Bis(cyclopentadienyl)ruthenium adsorbed on a full inhibitor layer of (dimethylamino)trimethylsilane (bound by SiMe3(NMe2) + H* → SiC3H9* + C2H7N; 2.8 per nm²) on a-SiO₂ with a surface OH coverage of 4.1 per nm² (A = 1.45 nm² per cell) was studied in transition-state theory on HSE06-D3(BJ)//r2SCAN+rVV10 (remark: not checked against measurements; one patch of a glass that a learned potential made; the slab has a lower form; with estimated vibrations), where its Arrhenius desorption activation energy of the intact molecule at 250 °C equals 0.45 eV, its log10(k_des/s⁻¹) for molecular desorption at 150 °C equals 10.9, its log10(k_des/s⁻¹) for molecular desorption at 250 °C equals 12.0 and its log10(k_des/s⁻¹) for molecular desorption at 350 °C equals 12.6.